Computed values

## monoclinic Ni$_3$Al$_4$ (110) surface (space group No. 12), 3.6 Å thick film
DFT (PBEsol) results
work function: 4.4 eV

## orthorhombic Fe$_3$Co$_5$ (space group No. 25)
DFT (PBE) results
formation energy: 0.0 eV per atom

## trigonal Mg$_6$SeTe$_5$ (10$\bar{1}$0) surface (space group No. 164), 7.1 Å thick film
PBE0@PBE results
calculated smallest direct gap: 2.366 eV

## rhombohedral ordered AlAs$_{0.25}$Sb$_{0.75}$ (space group No. 160)
SCAN results
remark: doubtful: it includes the strain energy of another functional's geometry
formation energy: -0.3 eV per atom

## tetragonal ordered CdS$_{0.4}$Se$_{0.4}$Te$_{0.2}$ (100) surface (space group No. 119), 4.3 Å thick film
DFT (PBEsol) results
calculated smallest direct gap: 1.582 eV

## trigonal Cs$_4$PdPtC$_4$ (space group No. 164), Cu$_{\mathrm{Pd}}$ center, 1-in-4 replacement
optB88-vdW results
remark: doubtful
net spin moment of the cell: 0.500 μB
largest spin moment on one atom: 0.108 μB

## ordered In$_{0.5}$Ga$_{0.5}$Se, V$_{\mathrm{In}}^{0}$ center in a sheet, 32-atom cell, chemical potentials of the pure elements
TPSS results
remark: doubtful: it includes the strain energy of another functional's geometry
formation energy: 2.7 eV

## orthorhombic NiGe (010) surface (space group No. 62), 7.0 Å thick film
PET-OMAD-S (machine-learned potential) results
surface energy: 1.7 J/m²